Calculated properties

MnFe2Ni3 intermetallic (Amm2) was studied in GGA-PBEsol, where its bulk modulus B equals 133 GPa.

Within GGA-PBEsol, AuInSTe (Cm) is found to have a bulk modulus B of 55 GPa.

Within MACE-MPA-0 (machine-learned potential), MgIr2O6 (P42/mnm) is found to have a bulk modulus B of 186 GPa.

Within MACE-MPA-0 (machine-learned potential), Au3Ga2Al intermetallic (Pmmn) is found to have a bulk modulus B of 74 GPa.

Sc2NiAl intermetallic (P4/mmm) was studied in GGA-PBEsol, where its bulk modulus B equals 95 GPa.

AuBi2Te (R-3m) was studied in PET-OMat-S (machine-learned potential), where its bulk modulus B equals 54 GPa.

Within PET-OMAD-S (machine-learned potential), Cd2ZnBeSeTe3 (Cm) is found to have a bulk modulus B of 48 GPa.

Within PET-OMAD-S (machine-learned potential), MgYGe (I4/mmm) is found to have a bulk modulus B of 66 GPa.

Within PET-OMat-S (machine-learned potential), Sc5ZrRh4 (P4/mmm) is found to have a bulk modulus B of 110 GPa.

Within MEAM (force field), Ag2Cu3 intermetallic (P4/mmm) is found to have a bulk modulus B of 131 GPa.

Within HSE12s, Ba2Cu2SO3 (Fmmm) is found to have a bulk modulus B of 86 GPa.

Within PET-OMat-S (machine-learned potential), tristrontium dibismuthide (R-3) is found to have a bulk modulus B of 25 GPa.

Ag3Cu2 intermetallic (I4/mmm) was studied in GGA-PBEsol, where its bulk modulus B equals 134 GPa.

the gallium aluminum nitride GaAl4N5 (I-4) was studied in PET-OMat-S+D3(BJ) (machine-learned potential), where its bulk modulus B equals 195 GPa.

Ca2Sr2Si3GeN4 (Pm) was studied in PET-OMat-S (machine-learned potential), where its bulk modulus B equals 71 GPa.

Within GGA-PBEsol, Ni7Al3 intermetallic (C2/m) is found to have a bulk modulus B of 196 GPa.